Simulation summary

We ran CCSD(T)//ωB97X-D3(BJ) on the TaCl + H channel of gas-phase TaHCl dissociation (remark: not checked against measurements; includes a large, rough spin-orbit shift; a ground state's spin is unsure) and found that its bond dissociation energy at 0 K is 2.79 eV.

When the gas-phase dissociative electron attachment e⁻ + AlH(vinyl) → Al(vinyl) + H⁻ is calculated with r2SCAN-D4//ωB97X-D3(BJ) (remark: not checked against measurements), the thermodynamic threshold (T = 0 K) is 1.52 eV.

We ran PBEsol on Cl substituting for Si at the coincidence interface of Si-terminated CoSi2(111) with N-terminated wurtzite AlN(000-1) (area per solute 1.10 nm², supercell with 9:13 surface cells, rotation angle 13.9°, in-plane strains in AlN of 0.7% and 0.7%) (remark: not checked against measurements; an idealized interface, with no sites tried inside the AlN) and found that its segregation energy at the most stable site, relative to a substitutional site in bulk CoSi<sub>2</sub> (negative = favorable segregation) is -1.34 eV.

When the C<sub>Si</sub>–Ge<sub>Si</sub> complex in 4H-silicon carbide (space group P6<sub>3</sub>mc, hexagonal) (4H polytype, charge 0, Cs symmetry, local vibrational mode: the highest of 4, mostly of atoms other than the defect's C, in a phonon gap) is calculated with r2SCAN, the proportion of the vibrational mode's kinetic energy localised on one carbon atom 1.69 Å from the defect's carbon is 0.21, the proportion of the vibrational mode's kinetic energy localised on one carbon atom 1.66 Å from the defect's carbon is 0.16, the proportion of the vibrational mode's kinetic energy localised on the carbon neighbour with the greater share among the 2 at 1.68 Å from the defect's carbon is 0.14 and the fraction of the mode's kinetic energy on a C atom 1.68 Å from the defect C (smaller fraction of 2 such atoms) is 0.13.